Calculated properties

* Ir [Fm-3m], step along [1-12] on the (110) surface, unreconstructed, one layer high, from the vicinal (7 5 -1) surface with terraces 6.6 Å wide, for the Ir atom with 10 neighbours within 3.25 Å: GGA-PBEsol outward displacement from the bulk site (normal to the vicinal surface) 0.03 Å, mean change in its bond lengths from the bulk -0.4 %, centre of its occupied d states (relative to the Fermi level) -3.40 eV
* amorphous Si3N4 with 4.3 NH2 and 4.3 NH per nm², etch step (*N)2SiF2 + HF(g) → (*N)SiF3 + *NH (HF breaking the Si-N back bond, with a neighbouring group of the surface as the proton's relay; once the site has reacted with 1 HF), at the Si that starts bonded to F at 1.59, F at 1.61, N at 1.73 and N at 1.75 Å, whose 1.73 Å bond breaks, 1.16 nm² cell: HSE06-D3(BJ)//r2SCAN+rVV10 (remark: r2SCAN+rVV10 missed its lab check on barriers; a proton is already shared or passed in the adsorbed state; its edge-sharing tetrahedra may be unusually reactive; one patch of a glass that a learned potential made; one site of one small amorphous model; the surface is metastable, as it has a lower form) activation barrier (from the adsorbed state) 2.05 eV
* gaseous Co(NH2)(iPr-amd)⁺, quintet, cation of: amido(N,N'-diisopropylacetamidinato)cobalt: ωB97M-V//ωB97X-D3(BJ) (remark: the singlet is spin-contaminated, so the true gap may differ much; a ground state's spin is unsure) electronic energy of the singlet relative to the quintet 0.44 eV
* w-aluminum nitride, Nᵢ-Ga_Al associate, charge +2, spin 1/2, about C1 symmetry, nucleus: N with 1 N at 1.18 Å and 2 Al at 1.95 to 2.00 Å, part of the defect, 1.18 Å from the atom with the most spin: HSE principal ¹⁴N hyperfine value (smallest in size) -14.2 MHz, principal ¹⁴N hyperfine value (middle in size) -17.8 MHz, principal ¹⁴N hyperfine value (largest in size) 33.7 MHz, core-polarization part of the isotropic ¹⁴N hyperfine coupling -14.3 MHz
* molybdenum mononitride [Pnma, #62], point defect Y_Mo: optB86b-vdW on r2SCAN geometries (remark: not checked against measurements; the perfect host can distort, which makes this less sure) solution energy (against bulk Y and bulk Mo) -0.98 eV
* non-crystalline In–Ga–Zn oxide with [In]:[Ga]:[Zn] = 3:2:1, O atom (bonded to 3 In and 1 Zn at 2.09 to 2.19 Å), undefected host, quenched structure no. 4: r²SCAN (remark: such values missed their lab check; a learned potential made the glass) quadrupole coupling C_Q of ¹⁷O -2.60 MHz, field-gradient asymmetry η 0.83
* F solute occupying a host-atom site in the Σ5 (310)/[001] symmetric tilt GB of fcc Cu, 40-site bicrystal (narrowest width 3.6 Å, GBs 12 Å apart) with one F per 0.20 nm² of GB, stretched normal to the GB plane at 0 K with the lateral cell vectors frozen, strain defined with respect to the clean GB cell's length: r²SCAN (remark: not fully relaxed) radius of the largest void, to the nearest nucleus (at 21% strain) 2.9 Å, largest lateral slip between neighbouring atoms (at 21% strain) 2.7 Å
* Pca2₁ Hf₀.₅Zr₀.₅O₂ with 6.25% Ca on cation sites, compensated by vacancies on 3.12% of O sites, εxx = εyy = 0% referred to the polar phase's (111) plane, this phase's own lowest-energy orientation, one SQS realization, Hf₁₅Zr₁₅Ca₂O₆₂: GGA-PBEsol (remark: not checked against measurements) energy relative to the polar Pca21 film 0.0 meV per formula unit
* the aqueous cleavage of the Si-O bond of Si(CH3)(OH)2-OSiH3 (a cluster model of a low-k organosilicate) by acid hydrolysis with H3O⁺, 2 further explicit waters, etchant at 1 mol/L, associative path: r2SCAN-D4/SMD//B3LYP-D4 (remark: this method missed its lab check; probably too high, as the hydronium must stay beside the bond) Gibbs energy barrier at 25 °C (largest rise from the reactants or any minimum reached first) 87.4 kJ/mol, log10 of the Eyring rate per bond in s⁻¹ (25 °C, 1 mol/L of etchant) -2.5
* Al₂O₃ on (0001) 4H-SiC, Al atom (bonded to 2 O at 1.77 to 1.94 Å, 1 C at 1.98 Å and 1 Al at 2.62 Å; 1.5 Å from the defect's centre; 1.2 Å into the amorphous Al2O3 from the interface at the C face (000-1) of 4H-SiC) at an O vacancy (charge 0; 1.8 Å into the amorphous Al2O3 from the interface at the C face (000-1) of 4H-SiC) in a stack: PBEsol ΔSCF on HSE06 geometries (remark: atoms' shifts narrowly missed their lab check; one small model of the interface; the frozen core made Al's shifts 12% off in test molecules) core-level Al 2p binding-energy shift (relative to the mean line inside the amorphous Al2O3 without the defect) -1.24 eV, initial-state part of the Al 2p shift (relative to the mean line inside the amorphous Al2O3 without the defect) -0.35 eV, final-state (screening) part of the Al 2p shift (relative to the mean line inside the amorphous Al2O3 without the defect) -0.89 eV
* non-crystalline In–Ga–Zn oxide with [In]:[Ga]:[Zn] = 1:3:6, metal with a share of the trapped electrons at interstitial H (charge -1; with two electrons trapped on metals): LAK ΔSCF on r2SCAN geometries (remark: not checked against measurements; a learned potential made the glass; without the cell's charged background, about 0.2 eV higher per unit of positive charge; some sites may ionize in a larger cell; most sites include a lasting rearrangement of the glass; most sites are probably less stable than at charge +1) core-level In 3d binding-energy shift (relative to its element's mean in the defect-free film, mean over 17 sites where that is In) -0.42 eV, core-level In 3d binding-energy shift (relative to its element's mean in the defect-free film, lowest of 17 sites where that is In) -0.99 eV, core-level In 3d binding-energy shift (relative to its element's mean in the defect-free film, highest of 17 sites where that is In) -0.06 eV, core-level In 3d binding-energy shift (relative to its element's mean in the defect-free film, mean over the 6 sites where it's bonded to 3 O) -0.23 eV, core-level In 3d binding-energy shift (relative to its element's mean in the defect-free film, mean over the 10 sites where it's bonded to 4 O) -0.53 eV, core-level Zn 2p binding-energy shift (relative to its element's mean in the defect-free film, mean over 29 sites where that is Zn) -0.15 eV
* hydroxylated α-Al2O3(0001), with 15.3 bridging OH per nm², reaction O-H* + O-Ti(OH)3* → (O)2Ti(OH)2* + H2O (condensation; following O-H* + TiCl4 → O-TiCl3* + HCl and then O-TiCl3* + H2O → O-TiCl2(OH)* + HCl and then O-TiCl2(OH)* + H2O → O-TiCl(OH)2* + HCl and then O-TiCl(OH)2* + H2O → O-Ti(OH)3* + HCl; the grafted Ti is bonded to one O and two OH of the surface), 1.37 nm² cell: r2SCAN+rVV10 (remark: not checked against measurements) reaction energy (to the separated products) 1.07 eV, reaction energy (to the separated products, at the best site found) 0.84 eV, reaction energy (to the adsorbed products, before desorption) 0.18 eV, desorption energy of the gaseous product 0.89 eV
* slab model of the monoclinic Hf₀.₅Zr₀.₅O₂ (1̄11) surface (P21/c, free-standing, 6 cation layers), Hf and Zr in alternate planes, with 2 H2O taken up on each face, doped with 1 Ti for Hf per 44 Å² cell, dopants in the outermost cation layer at the face with the higher vacuum level before doping: LDA on r2SCAN+rVV10 geometries (remark: not checked against measurements; sensitive to the arrangement of H) change on doping in the vacuum-level step (face with the higher vacuum level before doping minus face with the lower vacuum level before doping) 0.11 eV
* aqueous cleavage of the Si-N bond of Si(OSi(OH)3)(OH)2-NHSiH3 (a cluster model of nitride with silica on it) by water (helped by NH3), plus 3 explicit H2O, etchant conc. 1 M, proceeding associatively: ωB97M-V/C-PCM//B3LYP-D4 (remark: this method missed its lab check; ωB97M-V's Si-N barriers are far below those from measured etch rates) Gibbs energy barrier at 25 °C (largest rise from the reactants or any minimum reached first) 59.6 kJ/mol, log10 of the Eyring rate per bond in s⁻¹ (25 °C, 1 mol/L of etchant) 2.3
* Mo(110)-(2×1) with 0.5 ML of O in threefold hollow sites, surface O atom (bonded to 3 Mo, and to Hf of the adsorbate; 0.2 Å above the adsorbate-free surface's top heavy atom; one of 2 alike) beside reacted Hf(NEt2)4 (split into C12H30HfN3 (on O) and C4H10N (on Mo)), surface concentration Γ = 0.55 nm⁻²: RPBE ΔSCF on r2SCAN+rVV10 geometries (remark: its lab check passed, but had no case like this; other products may be lower) core-level O 1s binding energy (from the Fermi level, calibrated to one measured line) 530.43 eV
* fluorinated wz-ZnO(101̄0), 11.9 F nm⁻², ligand transfer F* + Al(CH3)2(OCH3) → OCH3* + AlF(CH3)2, which hands OCH3 to a top Zn atom (originally bonded to 4 F and 1 O), 1.34 nm² supercell: HSE06-D3(BJ)//r2SCAN+rVV10 (remark: r2SCAN+rVV10 missed its lab check on barriers; a higher saddle may lie on the way; a lower path may exist; the surface is metastable, as it has a lower form) activation barrier (from the adsorbed state) 1.69 eV, transition-state energy (relative to the separated reactants) -0.64 eV